| formula | symmetry | case | theory | remark | result |
|---|---|---|---|---|---|
| underdense amorphous InGaZnO₄ of density 5.53 g/cm³ | - | O atom (bonded to 2 In and 1 Ga at 1.84 to 2.10 Å), undefected host, quenched structure no. 3 | HSE06 on r2SCAN geometries | such values missed their lab check; a learned potential made the glass | quadrupole coupling C_Q of ¹⁷O 6.29 MHz |
| gaseous GeF4(NMe3) | - | name: tetrafluoro(trimethylamine)germanium | ωB97M-V without VV10//ωB97X-D3(BJ) | - | dipole moment 7.03 D |
| 2H-WSe2 (P63/mmc) with As on 1% of the Se sites (3.2×10²⁰ cm⁻³) | - | bulk layered crystal, periodic array of neutral dopants, at the undoped r2SCAN+rVV10 lattice, no spin-orbit coupling | r2SCAN on r2SCAN+rVV10 geometries | not checked against measurements | Fermi level below the valence band edge (undoped host with as many holes in rigid bands) 0.200 eV; density of states at the Fermi level (undoped host with as many holes in rigid bands) 2.5e+21 per eV per cm³ |
| wurtzite Al₀.₇₅Sc₀.₂₅N doped with 16.7% La on the cation sites | - | Al₂₈Sc₁₂La₈N₄₈ SQS (one configuration), (0001) film strained biaxially by -3%, homogeneous +P to -P or reverse switching through the layered hexagonal structure | HSE06 on r2SCAN+rVV10 geometries | - | calculated band gap (at the transition state) 2.7 eV |
| isolated neutral Sn–Au diatomic system | - | lowest potential curve found, separated-atom asymptote set to zero | scalar-relativistic PBE0 | not checked against measurements | interaction energy (0.9 Å apart) 509.9 eV; interaction energy (1 Å apart) 324.3 eV; interaction energy (1.1 Å apart) 209.5 eV; interaction energy (1.2 Å apart) 136.7 eV; interaction energy (1.3 Å apart) 88.01 eV; interaction energy (1.4 Å apart) 56.48 eV |
| reactant complex for gas-phase abstraction from RuOF₄ by atomic hydrogen to give RuOF₃ and HF | - | S = 1/2 | ωB97M-V//ωB97X-D3(BJ) | not checked against measurements | enthalpy at 298 K relative to the separated reactants 0.8 kJ/mol |
| elementary reaction Si₃H₈* → SiH₃SiHSiH₃* + H* on the Si-terminated (111) surface of C54-phase TiSi₂ at a preadsorbed Cl coverage of 10.3 nm⁻² | - | slab cell with a surface area of 1.36 nm² | r2SCAN+rVV10//rev-vdW-DF2 | the same calculation in rev-vdW-DF2 missed its lab check on clean surfaces' barriers; the layer has a lower arrangement that the search missed; the surface itself rearranges; counts from the reactant's rearranged layer; the top may be too high, as its layer is in a higher form than the reactant's; may include a further rebuilding of the surface | energy of the transition state relative to the gas-phase reactant 1.89 eV |
| reactant complex of the gas-phase oxidative addition Rh(acac)(CO) + CH3CH2I → Rh(C2H5)(acac)I(CO) | - | singlet; acac: acetylacetonate | ωB97M-V//ωB97X-D3(BJ) | not checked against measurements | enthalpy at 298 K relative to the separated reactants -112.2 kJ/mol |
| alpha-gallium nitride | - | P-for-N substitution, charge-neutral | DFT (r2SCAN) | - | distance from P to Ga (the 3 nearest Ga) 2.20 Å; stretching force constant between P and Ga (the 3 nearest Ga) 12.4 eV/Å²; distance from P to Ga (the 4th nearest Ga) 2.21 Å; stretching force constant between P and Ga (the 4th nearest Ga) 11.5 eV/Å² |
| BuSH adsorbed on amorphous SiO2 with 4.1 Si-CH3 per nm² | - | undissociated, 0.69 molecules/nm² | RPBE-D3//r2SCAN+rVV10 | not checked against measurements; one small patch, and a learned potential made the glass | adsorption energy (negative if bound) -0.61 eV |
| gaseous BMe(OH2) | - | name: aqua(methyl)boron | ωB97M-V without VV10//ωB97X-D3(BJ) | not checked against measurements | mean static electronic polarizability 6.57 Å³ |
| Cu | Fm-3m | cleavage through a sheet of Ge on Cu sites in the (111) plane, 4.52 Ge per nm² or 1 per 4 primitive cells of the plane, neutral cell, cut between atomic planes 2.06 Å apart | DFT (r2SCAN) | not checked against measurements | relaxed work of separation (both faces together) 2.51 J/m² |
| a free-standing (001) film of 6 cation layers cut from antipolar orthorhombic (Pbca) HfO2 | - | indexed on a 10.0 × 5.2 × 5.0 Å cell, at +1.5% biaxial strain, bare | r2SCAN+rVV10 | not checked against measurements | mean bond length of O bound to 2 cations (at the surface) 1.99 Å; mean Bader charge of O bound to 2 cations (at the surface) -1.26 e; mean bond length of O bound to 3 cations (at the surface) 2.12 Å; mean Bader charge of O bound to 3 cations (at the surface) -1.32 e; mean bond length of O bound to 4 cations (at the surface) 2.25 Å; mean Bader charge of O bound to 4 cations (at the surface) -1.36 e |
| c-silicon | - | lattice vacancy neighboring substitutional Al, total magnetic moment 1 μB for q = 0 and 2 μB for q = -1 | hybrid DFT (HSE06) | the spin is unsure; such values missed their lab check | emission width at 0 K (electron capture at charge 0) 0.09 eV; emission width at 0 K (hole capture at charge -1) 0.04 eV |
| bare rutile-phase TiO₂(110) slab | - | reaction Ti(hfac)* + Hhfac(g) → Ti(hfac)2* + H* (on O) at a top Ti atom (originally bonded to 5 O), 1.15 nm² slab cell | HSE06-D3(BJ)//r2SCAN+rVV10 | not checked against measurements; a state may be metastable; sensitive to the slab's thickness | reaction energy of the ligand's uptake -0.51 eV |
| the reaction SiBr2N(CH3)2* → N(CH3)2* + SiBr2* on Si-terminated tetragonal WSi2(112) | - | - | r2SCAN+rVV10//rev-vdW-DF2 | not checked against measurements | reaction energy (each species adsorbed separately) 0.12 eV |
| one Y atom on an ideal, vacancy-free GaS ML membrane (freestanding) | - | - | r2SCAN+rVV10 | not checked against measurements; assumes that the spin changes freely; a lower state that displaces an atom of the sheet isn't counted | barrier to pass through the sheet from its deepest site 1.60 eV |
| gas-phase reaction SiH3(NCO) → SiH3 + NCO | - | - | r2SCAN-D4//PBE0-D3(BJ) | not checked against measurements | bond dissociation enthalpy at 298 K 461.4 kJ/mol |
| reaction Mo((CH3)3CN)2(N(CH3)2)(NH2)* → Mo((CH3)3CN)2(N(CH3)2)(NH)* + H* on Mo/N-terminated β-Mo2N(001) | - | - | optB88-vdW//rev-vdW-DF2 | the same calculation in rev-vdW-DF2 missed its lab check; the program warned about an electronic state | activation barrier from the adsorbed reactant 1.47 eV |
| halfway point of the 1/2[11̄1](110) slip path in a random bcc Mo₀.₇₅Nb₀.₂₅ alloy | - | in the absence of segregation | RPBE on r2SCAN geometries | not checked against measurements | generalized stacking fault energy 1415 mJ/m² |
| gas-phase reaction Zr(OMe)4(NMe3) → Zr(OMe)4 + NMe3 | - | - | a collision-limit estimate on PBE0-D3(BJ) | not checked against measurements | log10 of an upper bound on the high-pressure rate constant in s⁻¹ (200 °C) 10.1; log10 of an upper bound on the high-pressure rate constant in s⁻¹ (300 °C) 11.3; log10 of an upper bound on the high-pressure rate constant in s⁻¹ (400 °C) 12.1 |
| O₂Si≡Si• centre near the SiO₂/Si(001) interface, model 2 | - | 0.9 Å into the amorphous SiO2 from interface 1, total charge +1, reaction: Si-H → bare Si + H in a nearby bond | r2SCAN + harmonic transition-state theory | one path at one site in one model; only H's modes are counted; no tunnelling; the same calculation in HSE06 missed its lab check | kinetic isotope effect on the reverse rate, hydrogen over deuterium (at 125 °C) 2.4; kinetic isotope effect on the reverse rate, hydrogen over deuterium (at 400 °C) 1.8 |
| rock-salt MgO with 1 Ba for Mg in 16 formula units | - | stress-free, space group Im-3m, pseudocubic axes a ≤ b ≤ c, single domain at 0 K and fixed strain | r2SCAN+rVV10 with PBEsol's Born charges and ε∞ | this method missed its lab check; r2SCAN+rVV10 misses the rise in permittivity seen in real (Be,Mg)O films | mean static permittivity 21.2; static permittivity along a 21.2; static permittivity along b 21.2; static permittivity along c 21.2 |
| clean AlN(101̄0) | - | O atom (bonded to H and C; donating an H bond to N) of intact adsorbed HCOOH, at a coverage of 1.08/nm² | r2SCAN ΔSCF on r2SCAN+rVV10 geometries | its lab check passed, but had no case like this; at best metastable, as a reacted form is lower | core-level O 1s binding energy (from the vacuum level of the adsorbate-free surface, calibrated to one measured line) 536.78 eV |
| second transition state of In-As bond rupture in the wet etching of InAs by aqueous HF₂⁻ (cluster model In(OH)₂(H₂O)-AsH₂) | - | 3 further explicit waters, etchant at 1 mol/L, a path on which the metal first binds the new group; at this point: H transfer | ωB97M-V/SMD//B3LYP-D4 | - | In-As Wiberg bond order (bond to the leaving group) 0.72; intrinsic atomic orbital charge on the central In 1.41 e; intrinsic atomic orbital charge on the leaving As 0.10 e |
| gas-phase dissociative electron attachment e⁻ + SnMe2F2 → SnMe2F + F⁻ | - | - | PBE0-D3(BJ)//ωB97X-D3(BJ) | not checked against measurements | thermochemical threshold energy at 0 K 1.82 eV |
| amorphous MoO3 with 4.1 OH per nm² (a model of molybdenum's native oxide) | - | MoCl5 adsorbed on a full inhibitor layer of butanethiol (bound by BuSH + OH* → C4H9S* + H2O; 4.1 per nm²), less one molecule per cell,, 1.46 nm² cell, gas at 10 Pa | transition-state theory on optB88-vdW//r2SCAN+rVV10 | not checked against measurements; one patch of a glass that a learned potential made; with estimated vibrations | log10 of the equilibrium fractional coverage by the intact molecule, ignoring reactions (400 °C) -6.0 |
| InAs (space group F-43m) doped with 2.8×10²⁰ cm⁻³ Si occupying 1.56% of the As sublattice | - | periodic doping, neutral charge state, lattice vectors held at pristine r2SCAN+rVV10 values, SOC off | DFT (r2SCAN) | not checked against measurements | dopant scattering potential for holes (rms matrix element times cell volume, between states 0.45 Å⁻¹ apart and 0.17 eV from the band edge) 68 eV Å³ |
| reaction Al(N(CH3)2)(CH3)2* → Al(N(CH3)2)(CH3)* + CH3* on Mo(111) | - | - | r2SCAN+rVV10//rev-vdW-DF2 | this method puts whole depositions too far uphill | reaction energy (each species adsorbed separately) 0.03 eV |
| corundum (aluminum oxide) | - | Ge-for-Al substitution, charge -2, spin 1/2, about C3 symmetry, nucleus: Al with 6 O at 1.78 to 2.00 Å, 4.04 Å from the atom with the most spin, mean of 3 alike | r2SCAN on HSE06 geometries | this charge is never the stable one | quadrupole coupling eQVzz/h of ²⁷Al -6.23 MHz; net spin on the atom (in its Voronoi cell) 0.001 electrons |
| the reaction Al(C2H5)3F* → Al(C2H5)3* + F* on Al/Ir-terminated IrAl(110) | - | - | rev-vdW-DF2 | - | Al-F distance in the transition state (breaking bond) 5.23 Å; magnitude of the transition state's imaginary frequency (rigid slab) 73 cm-1; net Bader charge on the adsorbate in the transition state 0.04 e; zero-point correction to the forward barrier -0.04 eV |
| dissociation of adsorbed WO₂F₂ into adsorbed WO₂F and F on W(110) | - | - | optB88-vdW//rev-vdW-DF2 | this method puts whole depositions too far uphill | reaction energy (each species adsorbed separately) -0.15 eV |